DFT results

pyrite-type TiO2 (space group Pa-3) was studied in GGA-PBE, where its theoretical electronic band gap equals 1.45 eV. As measured, TiO2 (anatase, I41/amd) has a band gap of 3.2 eV (bulk).
Within GGA-PBE, Nb4TiN5 (space group I4/mmm) (-0.5% biaxial strain in the (100) plane) is found to have a cell volume per atom of 10.5 Å³/atom.
Within GGA-PBEsol, Ba2ZrNbO6 (space group P4/mmm) is found to have a cell volume per atom of 14.1 Å³/atom.
PbZrO2Se (space group P4/mmm, #123) (pressure: 5 GPa) was studied in GGA-PBEsol, where its me* equals 0.13 mₑ.
RbVCl3 (space group P6_3/mmc, #194) (biaxially strained by +0.75% in the (0001) plane) was studied in GGA-PBE, where its minimum optical phonon frequency ω_min at the Γ point (imaginary modes negative) equals 18.01 cm^-1.
Within LAK, Al3SbAs2 (space group Imm2) (remark: doubtful: it includes the strain energy of another functional's geometry) is found to have an enthalpy of formation of -0.44 eV per atom.
Within GW (G0W0@PBE), TiSiC2 (space group R3m, #160) is found to have a theoretical Eg^dir of 1.935 eV.
Within GGA-PBEsol, Pb2HfTiO6 (space group P4mm, #99) is found to have a theoretical Eg^dir of 2.756 eV.
SiSe2 (silicon diselenide) (space group C2, #5) (biaxially strained by -1% in the (001) plane) was studied in HSE06@PBE, where its theoretical Eg^dir equals 2.593 eV.
Within r²SCAN, Sn3Ge5 (space group Cm) (+4.5% shear strain between [010] and [100]) is found to have a ⟨dNN⟩ of 2.557 Å, a d_min(Sn–first shell) of 2.597 Å and a d_max from Sn to its first coordination shell of 2.737 Å.
CsInSeTe (space group Fmmm) was studied in HSE06@PBE, where its theoretical electronic band gap equals 2.17 eV.
Within GGA-PBEsol, K5AgSe3 (space group P-62m, #189) is found to have a unit-cell parameter a of 8.809 Å, a c-axis length of 4.779 Å, a density of 2.794 g/cm^3 and a ⟨dNN⟩ of 2.956 Å.
TlAl2CAs (space group P4mm, #99) was studied in LDA (remark: doubtful), where its density of states within about 0.2 eV of the Fermi energy equals 0.123 states/eV per atom.
Within PBE+D3(BJ), Zr2TiMoSe8 (space group P2/m, #10) (uniaxially strained by -1.5% along [010]) is found to have a theoretical electronic band gap of 0.00 eV.
NbTa5 (space group Cmmm) was studied in LDA, where its density of states within about 0.2 eV of the Fermi energy equals 1.306 states/eV per atom.
Within GGA-PBEsol, RhCo3 (space group P-6m2, #187) is found to have a density of states within about 0.2 eV of the Fermi energy of 1.045 states/eV per atom, a ⟨vF⟩ of 3.137 10⁵ m/s, a spin polarization around the Fermi energy of -39.92 % and a largest local magnetic moment (spin contribution) of 1.828 Bohr magnetons.